We ran rev-vdW-DF2 on TiMoS2Te2 (space group P3m1, No. 156) and found that its density of states within about 0.4 eV of the Fermi level is 0.440 states/eV per atom.
When MnNiZn2 (space group P4/mmm, No. 123) is calculated with PBEsol, the density of states within about 0.2 eV of the Fermi level is 0.607 states/eV per atom, the mean Fermi velocity is 4.095 10⁵ m/s, the spin polarisation near the Fermi level is -36.36 % and the largest spin moment on one atom is 2.612 μB.
We ran r2SCAN+D3(BJ)-ATM on the (110) ThSiO4 surface (space group I41/amd, No. 141) (7.6 Å film) and found that its electron affinity is 2.61 eV.
We ran PBE on Ta_Hf in HfNbN2 (space group P3m1, No. 156) (1 in 9) and found that its density of states within about 0.4 eV of the Fermi level is 0.331 states/eV per atom.